Simulation summary

- Ga1 In1 Sb2 in No. 216: DFT-PBE (remark: doubtful: it includes the strain energy of another functional's geometry) ΔHf -0.1 eV/atom
- O4 Ti1 W1 in No. 65: PW91 (remark: doubtful: it includes the strain energy of another functional's geometry) ΔHf -2.5 eV/atom
- K2VCS in P-6m2: SevenNet-0 (machine-learned potential) ΔHf 0.3 eV/atom
- Al1 Ga1 In4 Sb6 in No. 8: DFT (LDA) ΔHf -0.1 eV/atom
- Ca1 Cd2 O4 Zn1 in No. 38: MACE-MPA-0 (machine-learned potential) ΔHf -1.7 eV/atom
- P5 Sn1, sheet: PET-OMAD-S (machine-learned potential) ΔHf 0.5 eV/atom
- S1 Se1 Sn1 in No. 156, P3m1-type order, 10% pairs of dissimilar atoms: r2SCAN+D3(BJ) ΔHf -0.5 eV/atom
- GaAl2As3 in Cm, Cm order with 44% unlike pairs: MACE-MPA-0 (machine-learned potential) ΔHf -0.4 eV/atom
- C2 Nb1 Ta1 in No. 187: DFT-r2SCAN ΔHf -0.6 eV/atom
- N5 Nb2 Ru2 Zr1 in No. 44: PET-OMat-S (machine-learned potential) ΔHf -0.5 eV/atom
- Cd3 S1 Se2 in No. 71: TPSS (remark: doubtful: it includes the strain energy of another functional's geometry) ΔHf -0.5 eV/atom
- Ga4As3F3 in C2: PBEsol+D3(BJ) (remark: doubtful: it includes the strain energy of another functional's geometry) ΔHf -0.9 eV/atom
- As1 Ca2 Li2 Sb1 in No. 99: DFT-PBEsol (remark: doubtful: it includes the strain energy of another functional's geometry) ΔHf -0.6 eV/atom
- YRu2RhSi2 in Cmmm: PET-OMat-S (machine-learned potential) ΔHf -0.8 eV/atom
- I6 K5 Rb1 in No. 12: DFT-PBEsol ΔHf -1.6 eV/atom
- In1 Na1 in No. 221: DFT-PBE ΔHf -0.1 eV/atom
- Al1 Dy6 Fe2 in No. 71: DFT-PBE ΔHf -0.1 eV/atom
- Re1 S2 Se2 Ta1 in No. 187: DFT-PBE (remark: doubtful: it includes the strain energy of another functional's geometry) ΔHf -0.5 eV/atom
- O9 Pb1 Sr3 Zr2 in No. 123: DFT-r2SCAN ΔHf -3.0 eV/atom
- N2 Ti1 V1 in No. 25: WC (remark: doubtful: it includes the strain energy of another functional's geometry) ΔHf -1.4 eV/atom
- Re1 S5 Se3 Ti3 in No. 156: PET-OMat-S (machine-learned potential) (remark: doubtful: it includes the strain energy of another functional's geometry) ΔHf -0.8 eV/atom
- PbSi2Ge3 in I-4m2: DFT-PBEsol (remark: doubtful: it includes the strain energy of another functional's geometry) ΔHf 0.2 eV/atom
- Ba3 Hf1 O9 Ti2 in No. 25: DFT-r2SCAN ΔHf -3.5 eV/atom
- GeGa in I-4m2: PET-OMAD-S (machine-learned potential) ΔHf 0.1 eV/atom